Computed values

rev-vdW-DF2 run on Al(CH3CH(CH3)O)(CH3) adsorbed on Al-terminated Al3Ti(110) finished: intra-adsorbate C–O bond length = 1.46 Å